DFT results

- TaVWN3 (No. 174), substitutional niobium on the tantalum site (Nb_Ta), 25% Nb-doped: revTPSS density of states N(E) averaged over approximately E_F ± 0.4 eV 0.561 states/eV per atom
- Ta2NbC3 (No. 139): PW91 density of states N(E) averaged over approximately E_F ± 0.2 eV 0.283 states/eV per atom